Calculated properties

Calculations on a bilayer of MoSiGeN4 (N-Ge-N-Mo-N-Si-N from the bottom) on MoSi2N4 with its upper layer shifted 5/12 of the cell's long diagonal from AbBcBbA AbBcBbA stacking (sites lettered from the bottom, anions in capitals, strained to a common lattice, AbBcBbA BcCaCcB is at 1/3) with r²SCAN+rVV10 (remark: not checked against measurements) yield an E − E(AbBcBbA BcCaCcB) of 8.31 meV per unit cell, a vdW gap d_vdW (atomic plane to atomic plane) of 2.957 Å and a potential step ΔV (upper minus lower vacuum) of 663.2 mV.

Calculations on a parallel-stacked WSi2N4 bilayer at the 50% point between AbBcBbA BcCaCcB and AbBcBbA CaAbAaC (with -2% biaxial strain applied, stacking notation starts at the bottom, capitals mark anions) with rev-vdW-DF2 (remark: not checked against measurements) yield an E − E(AbBcBbA BcCaCcB) of 9.84 meV per unit cell and a vdW gap d_vdW (atomic plane to atomic plane) of 3.073 Å.

With rev-vdW-DF2, we obtain for a bilayer of WSiGeN4 (N-Ge-N-W-N-Si-N from the bottom) on MoSi2N4 in AbBcBbA CaAbAaC stacking (sites lettered from the bottom, anions in capitals, strained to a common lattice) (remark: not checked against measurements) an E − E(AbBcBbA BcCaCcB) of 4.65 meV per unit cell, a vdW gap d_vdW (atomic plane to atomic plane) of 2.965 Å, a potential step ΔV (upper minus lower vacuum) of 463.4 mV, a frequency of the shearing vibration between rigid layers of 15.0 1/cm and a rigid-layer LBM frequency of 28.6 1/cm.

With DFT (LDA), we obtain for a parallel bilayer of MoSi2N4 in AbBcBbA AbBcBbA stacking (with +4% biaxial strain applied, stacking notation starts at the bottom, capitals mark anions) (remark: not checked against measurements) an E − E(AbBcBbA BcCaCcB) of 57.53 meV per unit cell and a vdW gap d_vdW (atomic plane to atomic plane) of 3.709 Å.

Calculations on a parallel bilayer of MoGe2N4 in AbBcBbA AbBcBbA stacking (sites lettered from the bottom, anions in capitals) with optB86b-vdW (remark: not checked against measurements) yield an E − E(AbBcBbA BcCaCcB) of 69.47 meV per unit cell and a vdW gap d_vdW (atomic plane to atomic plane) of 3.431 Å.

With HSE06-D3(BJ) on r²SCAN+rVV10 geometries, we obtain for a parallel-stacked WGe2N4 bilayer at the 50% point between AbBcBbA BcCaCcB and AbBcBbA CaAbAaC (stacking order: bottom → top, anions: uppercase) (remark: not checked against measurements; sensitive to the layer spacing, which this method didn't relax) an E − E(AbBcBbA BcCaCcB) of 21.56 meV per unit cell.